Computed values

crystal, system, theory, remark, charge state at the electrode's Fermi level [e], number of Bader electrons that the electrode gains from the defect, Bader charge of the Cl atom [e], "length of the Cl atom's shortest bond, to Hf [Å]"
Cl on O's site in a stack of monoclinic HfO2(010) between TiN(001) electrodes with 7.5 more O per nm², "9.6 Å from the electrode's outer plane at interface 1, in the monoclinic HfO2, at a site bonded to 3 Hf, 9.4×10¹³ per cm²", DFT-r2SCAN, one site in one model, 1, 0.34, -0.68, 2.38